Calculated properties

Cu3InO6 (#65) was studied in DFT-HSE06, where its Λ at κ_cum/κ_L = 0.5 (HSE06 phonon BTE, 300 K) equals 105.3 nm and its 4-phonon scattering normalised by total scattering for heat-transporting modes at room temperature (phonon Boltzmann equation, HSE06 hybrid DFT) equals 12.3 %.
A (116)-oriented surface of ordered Mg0.5Zn0.5SnAs2 (#82) was studied in r2SCAN+rVV10, where its surface energy γ equals 0.8 J m⁻².
perrierite-type Sr4Ti5Si4O22 (#12) was studied in DFT-r2SCAN, where its mass density equals 4.11 g/cm³, its formation energy ΔE_cp relative to the most competing phases equals -8 meV atom⁻¹ and its cohesion energy equals 6.51 eV/atom.
PbZrO3 (R-3) was studied in derived from AMSET without the carriers' screening of phonons (r2SCAN's bands fitted to HSE06's, with spin-orbit coupling), and from the phonons' Boltzmann equation (r2SCAN+rVV10), where its ZT_max (p-type, T = 900 K, κ_ph scaled from 300 K) equals 0.131.
ordered BeSiSb1.5P0.5 (#5) was studied in DFT-r2SCAN, where its cell volume per atom equals 22 Å³/atom.
niobium oxytrifluoride (#19) was studied in r2SCAN+D4, where its shear modulus μ equals 30 GPa and its modulus of elasticity in tension equals 71 GPa.
Within DFT-r2SCAN, YPt5Al2 (I4/mmm) is found to have a current spin polarisation (positive for majority spin) of 0.00 %, a smallest principal plasma frequency of 4.04 eV, a free-carrier plasma frequency along the direction where it is highest of 4.23 eV, a ρλ product of 23.4 10⁻¹⁶ Ω m², a best-axis ρλ product of 22.2 10⁻¹⁶ Ω m² and a ρλ along the worst axis of 24.0 10⁻¹⁶ Ω m².
Within DFT-r2SCAN, AcPd2Ge2 (#15) is found to have a ΔH_f of -0.8 eV/atom.
Ag2TeI4 (#87) was studied in r2SCAN+rVV10, where its shear modulus μ equals 8 GPa and its modulus of elasticity in tension equals 20 GPa.
Mn6AlGe (#123) was studied in DFT-r2SCAN, where its modulus of the electron spin polarization P(E_F) equals 45 %.
Within a learned potential, quasi-harmonic to first order, on a structure that the potential relaxed and DFT didn't, yttrium monophosphide (#225) is found to have an α_L (directional avg., 300 K, ML potential) of 8.4 10⁻⁶/K, an average linear CTE (300–1000 K, MLIP) of 9.0 10⁻⁶/K, a Grüneisen parameter γ at room temperature (MLIP) of 1.40, a (∂P/∂T)_V at room temperature from a machine-learned interatomic potential of 2.35 MPa/K, a MLIP-predicted coefficient of thermal expansion α_a at room temperature of 8.4 10⁻⁶/K and a linear thermal expansion coefficient along the b axis at room temperature from a machine-learned potential of 8.4 10⁻⁶/K.
Within DFT-r2SCAN, O3-NaTiO2 is found to have a bulk elastic modulus of 133 GPa.